When cubic ordered Hg0.75Zn0.25S (P-43m) (gap: HSE06, wavelength: 589, thickness: 500) is calculated with r2SCAN+rVV10 with independent particles and HSE06's gap, at long wavelengths, the static refractive index in the independent-particle approximation is 2.75 and the independent-particle birefringence Δn in the long-wavelength limit is 0.000.